DFT results

crystal; system; method; remark; quadrupole coupling C_Q of ¹⁷O [MHz]
amorphous InGaZnO4 cooled from the melt at 270 K/ps; O atom (bonded to 2 In and 2 Zn at 1.94 to 2.59 Å), quenched sample no. 2, free of defects; LAK on r2SCAN geometries; "such values missed their lab check; a learned potential made the glass"; 4.18